Simulation summary

Task: estimate the rev-vdW-DF2 result for the sublimation 1/2 Ga2(C5H10N)2(Me)4(s) → GaC7H16N(g) (C5H10N has SMILES [NH-]C1CCCC1) (molecular crystal, space group P21, hypothetical packing copied from the Al analogue) (remark: this method missed its lab check on differences between like compounds).
Answer: zero-point contribution to ΔH$_{sub}$ -6.5 kJ mol⁻¹

Q: What does DD-r2SCAN give for a pair made of an O-site vacancy and an O-site vacancy in α-quartz SiO$_{2}$ (total spin moment of 0 μB in the 0 charge state and 1 μB in the -1 charge state, with a metastable structure in the 0 charge state) (remark: such values missed their lab check)?
A: The relaxation energy in charge state 0, from the equilibrium geometry of charge state -1 is 1.38 eV, the Huang–Rhys S of the final charge state 0 after a vertical transition at the geometry of charge state -1 is 48, the effective mode energy in charge state 0, one-dimensional 0/-1 configuration coordinate is 23 meV, the relaxation energy in charge state -1, from the equilibrium geometry of charge state 0 is 1.47 eV, the Huang–Rhys S of the final charge state -1 after a vertical transition at the geometry of charge state 0 is 48 and the effective mode energy in charge state -1, one-dimensional 0/-1 configuration coordinate is 25 meV.

Task: estimate the r2SCAN + transition-state theory result for H_i in a-InGaSnZnO (In:Ga:Sn:Zn = 2:1:1:2) (independent structural model 6 with 145 atoms) (remark: a learned potential made the glass; not checked against measurements).
Answer: proton/deuteron diffusivity ratio (100 °C) 1.1, proton/deuteron diffusivity ratio (200 °C) 1.1, proton/deuteron diffusivity ratio (300 °C) 1.1 and proton/deuteron diffusivity ratio (400 °C) 1.1

Task: estimate the r2SCAN result for an O atom (neighbours Ga at 1.93 Å (which has 5 O), In at 2.08 Å (5 O), Ga at 2.21 Å (4 O), In at 2.40 Å (6 O); 3.01 Å from the defect) at interstitial H (charge -1; as H on metal; nearest metals Ga at 1.6 Å, In at 2.1 Å, Ga at 3.0 Å, Ga at 3.1 Å and Ga at 3.4 Å) in amorphous indium-gallium oxide (2:1 In:Ga) (remark: not checked against measurements; a learned potential made the glass; usually not the lowest form at this charge; without the cell's charged background, about 0.2 eV higher per unit of positive charge; with the core hole its sign may differ).
Answer: O 1s binding energy shift in the initial-state approximation, relative to the O mean in the pristine film -0.31 eV and change in the atom's initial-state O 1s binding energy on introducing the defect -0.24 eV

Q: What does rev-vdW-DF2 give for c-CH$_{2}$CH$_{2}$CH$_{2}$CH$_{2}$CHCH on Ti$_{5}$Si$_{3}$(0001) with mixed Si/Ti termination (remark: the program warned about an electronic state)?
A: The change in zero-point energy upon adsorption is -0.02 eV, the Bader charge on the adsorbate (net) is -0.91 e, the work function change upon adsorption at one adsorbate per 1.44 nm² is -0.68 eV and the wavenumber of the stiffest harmonic adsorbate mode is 2988 cm⁻¹.

Q: What does r2SCAN give for a free-standing 0.78 nm diameter [100] nanowire of Mo3Si (Pm-3n) (16 atoms per repeat, as Mo12Si4, 300 K, current along the wire, by projection on atomic spheres) (remark: magnetic here, unlike the bulk, perhaps spuriously)?
A: The proportion of the total ballistic conductance G$_{bal}$ on atoms with reduced coordination is 88.0 %.

Task: estimate the PBEsol on HSE06 geometries result for a pair made of F incorporated on the O sublattice and an O-site vacancy in HfSiO$_{4}$ (I4$_{1}$/amd, tetragonal) (charge -2, spin 1/2, about Cs symmetry, nucleus: Si with 4 O at 1.64 to 1.70 Å, 2.74 Å from the atom with the most spin) (remark: the isotropic part lacks core polarization).
Answer: isotropic ²⁹Si hyperfine parameter A$_{iso}$ 7.07 MHz and anisotropic ²⁹Si hyperfine constant b (A∥ = a + 2b) 0.57 MHz

Task: estimate the RPBE//r2SCAN+rVV10 result for the reaction SiCl4 → SiCl3* + Cl* (dissociative adsorption) on bare Pt(111) (1.07 nm² cell) (remark: r2SCAN+rVV10 missed its lab check on barriers; its electronic state is in doubt).
Answer: E$_{a}$ from the adsorbed state -0.01 eV, apparent activation energy (TS relative to the separated reactants) 1.20 eV, reverse barrier height E$_{b}$,rev 0.88 eV and max(E$_{j}$ − E$_{i}$) over all states i and later states j of the reaction path 1.21 eV

Q: What does HSE06 on r2SCAN geometries give for an In atom (neighbours O at 2.10, 2.13, 2.16, 2.17 and 2.47 Å; nearest metal Ga at 2.96 Å; 2.15 Å from the defect) with the most spin in its sphere at an O vacancy with one H 2.9 Å away (charge 0; as H on metal; the missing O was bonded to 3 In and 1 Ga; the metals nearest to the vacant site are In at 1.8 Å, In at 2.2 Å, Ga at 2.2 Å, In at 3.4 Å and In at 3.6 Å) in glassy InGaZnO$_{4}$ (remark: a learned potential made the glass; it may ionize in a larger cell; this form is never the stable one in HSE06)?
A: The site-projected s spin magnetisation (PAW sphere) is 0.070 electrons, the p-projected spin density integrated over the atomic PAW sphere is 0.045 electrons and the d component of the site-projected spin magnetisation (PAW sphere) is 0.012 electrons.

Q: What does HSE06 on r2SCAN geometries give for a Ga atom (bonded to 5 O; 2.47 Å from the defect) at interstitial H (charge +1; as a hydroxyl; nearest metals Ga at 2.4 Å, Ga at 2.5 Å, In at 2.6 Å, In at 2.6 Å and In at 2.7 Å) in amorphous indium-gallium oxide (1:1 In:Ga) (remark: such values missed their lab check; a learned potential made the glass)?
A: The ⁷¹Ga quadrupolar coupling constant C_Q is -22.9 MHz.

Task: estimate the ωB97M-V//ωB97X-D3(BJ) result for the gas-phase dissociation La(NMe2)3⁺ → La(NMe2)2⁺ + NMe2 (remark: not checked against measurements).
Answer: energy change on dissociation at 0 K 1.48 eV

Q: What does HSE06 on r2SCAN geometries give for an O atom (bonded to 1 In and 2 Ga; 3.33 Å from the defect) at an O vacancy holding one H (charge -1; as H on metal; the missing O was bonded to 3 In and 1 Ga; nearest metals Ga at 1.6 Å, In at 1.8 Å, In at 2.3 Å, In at 2.7 Å and In at 3.4 Å) in amorphous InGaZnO_x (In/Ga/Zn molar ratio 3/1/1) (remark: such values missed their lab check; a learned potential made the glass; metals trap two of the electrons, and in HSE06 such forms are almost never as stable as charge +1)?
A: The NQCC C_Q for ¹⁷O is 5.67 MHz.

Task: estimate the HSE06-D3(BJ)//r2SCAN+rVV10 with a ωB97M-V cluster correction result for the etch step (*N)ZrF3 + HF(g) + H2O(g) → *NH + H2O(g) + ZrF4(g) (HF breaking the last Zr-N back bond, with H2O as the proton's relay; once the site has reacted with 2 HF; Zr in place of the reacting Si atom; the site also has a dative bond to *NH2) on NH$_{2}$/NH-terminated β-Si$_{3}$N$_{4}$(0001) (6.0 NH$_{2}$/nm², 6.0 NH/nm²) (simulation cell of 1.50 nm²) (remark: not checked against measurements).
Answer: co-adsorption energy of the two reactant molecules (negative if bound) -1.47 eV, E$_{rxn}$ (non-interacting products minus non-interacting reactants) 0.51 eV, reaction energy from separated reactants to adsorbed products -2.12 eV and energy to remove the two co-adsorbed product molecules to the gas phase 2.63 eV

Task: estimate the r2SCAN+rVV10 result for the band of the bend of OH bonded to three Al (the 3rd highest in wavenumber of 4 such; one mode per cell) at the reacting site after the step O-H* + SiMe3(NMe2) → O-SiMe3* + HNMe2 on hydroxylated α-Al2O3(1-102), with 4.1 terminal OH and 4.1 bridging OH per nm² (1.2 nm² cell) (remark: such values missed their lab check in r2SCAN+rVV10; the product may have lower forms).
Answer: harm. freq. 1112 cm⁻¹ and harmonic wavenumber after deuteration (H → D) 801 cm⁻¹

Q: What does PW6B95-D3(BJ)//ωB97X-D3(BJ) give for the gas-phase abstraction Si(CH3)3(N(CH3)2) + NH2 → Si(CH2)(CH3)2(N(CH3)2) + NH3?
A: The Δ$_{r}$H(298 K) is -24.3 kJ mol⁻¹.

Task: estimate the RPBE ΔSCF on r2SCAN+rVV10 geometries result for an F atom (bonded to 2 Al of the surface) of reacted ClF3 (split into Cl (on Al and Ni) and 3 × F (on Al)) on bare NiAl(110) (coverage 1.08 per nm²) (remark: not checked against measurements; other products may be lower).
Answer: ΔE$_{B}$(F 1s) + Φ(adsorbate-free surface), relative to the average over 3 F bonded to Cl in gaseous ClF$_{3}$ -3.13 eV

Task: estimate the r2SCAN+rVV10 result for a polar o-phase (Pca21) Hf$_{0.5}$Zr$_{0.5}$O$_{2}$ (111) film with 3 layers of metal ions and vacuum on both sides (both faces modified, each with 4 × (2 F replacing one O) per 45 Å² cell, Hf and Zr occupying alternate planes, polar along c) (remark: not checked against measurements; it may have no barrier to the lower form; only metastable).
Answer: average F–cation bond length for F coordinated by 2 cations in the film interior 2.14 Å and mean q$_{Bader}$ of F (2 cation neighbours, interior of the film) -0.79 e

Task: estimate the r2SCAN result for cubic SrTiO$_{3}$ (Pm-3m) doped with Ce on 6.25% of the Sr sites (1.0×10²¹ cm⁻³) (neutral dopants in a periodic supercell, undoped r2SCAN lattice parameters, without SOC) (remark: not checked against measurements; forms that distort the whole host were lower).
Answer: calculated average majority-spin in-gap impurity band energy relative to the VBM 1.87 eV, calculated onset of the in-gap majority-spin impurity band (VBM set to zero) 1.85 eV, calculated top of the spin-up (majority) in-gap impurity band, referenced to the valence band top 1.88 eV, fractional occupation of the majority-spin impurity band in the band gap 100 %, Ce-projected weight of the in-gap impurity band (majority spin) 95 % and contribution of the atoms neighboring Ce to the majority-spin in-gap impurity band 1 %

Q: What does PBEsol give for monoclinic (P21/c) HfO2 with Sc on 3.12% of the cation sites and P on 3.12% of the cation sites (stress-free, one quasi-random Hf30ScPO64 cell) (remark: not checked against measurements)?
A: The direction-averaged optical permittivity is 4.84.

Q: What does r2SCAN give for the Sb recoil in Sb$_{2}$Te$_{3}$ (tetradymite, 6 × Te coordination, 140-atom box at 0 K, r2SCAN+rVV10 equilibrium lattice, recoil about 3° off [000$\bar{1}$] and 49° off a bond, impact parameter 2.3 Å to the Sb atom 4.0 Å downstream, one 5.76 eV trajectory) (remark: not checked against measurements)?
A: The total formation energy of the relaxed residual defects is 2.77 eV.

Q: What does r2SCAN give for a pair made of Be incorporated on the Si sublattice and O at an interstitial site in 4H-SiC (4H polytype, 0 charge state, Si site with 4 C neighbors at 1.89–1.90 Å)?
A: The Si Bader charge (mean of 2 atoms, 3.2 Å from defect centre) is 2.75 e, the net Bader charge of one silicon atom located 3.3 Å from the centre of the defect is 2.75 e and the net Bader charge of one carbon atom located 3.5 Å from the centre of the defect is -2.73 e.

Q: What does r2SCAN+rVV10 on rev-vdW-DF2 geometries give for an ordered monolayer of the phosphonic acid C6H7O3P (R-PO(OH)2 → RPO3H* + H*, R = phenyl, H* on a surface anion) on uncoated MgO(100) substrate (areal density 4.55 nm⁻², 2-molecule supercell) (remark: not checked against measurements; protons moved, so the layer isn't quite the equation's product; the molecules pull a cation off the surface, and may etch it)?
A: The reaction energy per molecule relative to the uncoated surface and gas-phase molecules (negative = favorable) is -3.20 eV.

Task: estimate the r2SCAN result for a Zn atom (bonded to 4 O; 3.86 Å from the defect) at an O vacancy holding one H (charge -1; as H on metal; the missing O was bonded to 4 Zn; nearest metals Zn at 1.9 Å, Zn at 1.9 Å, Zn at 2.0 Å, Zn at 2.5 Å and In at 3.0 Å) in amorphous indium-zinc oxide (1:5 In:Zn) (remark: not checked against measurements; a learned potential made the glass; it may ionize in a larger cell; metals trap two of the electrons, and in HSE06 such forms are almost never as stable as charge +1; without the cell's charged background, about 0.2 eV higher per unit of positive charge; with the core hole its sign may differ).
Answer: Zn 1s binding energy shift in the initial-state approximation, relative to the Zn mean in the pristine film 0.60 eV and change in the atom's initial-state Zn 1s binding energy on introducing the defect 0.04 eV

Q: What does optB86b-vdW on r2SCAN geometries give for In diffusing by the vacancy mechanism in RuTi (Pm$\bar{3}$m, cubic) (at a Ti lattice site with a paired Ti vacancy, rich limits bounded by the pure elements or by spontaneously forming vacancies, no competing compounds included) (remark: the same calculation in r2SCAN missed its lab check; an upper bound; diffusion in real samples may be far faster)?
A: The E$_{a}$ for diffusion, equilibrium c$_{v}$, Ru-rich is 4.59 eV and the E$_{a}$ for diffusion, equilibrium c$_{v}$, Ti-rich is 6.12 eV.